Simulation summary

formula	space group	method	atomic volume [Å³/atom]
RbLiPt	P6₃/mmc	r2SCAN meta-GGA	27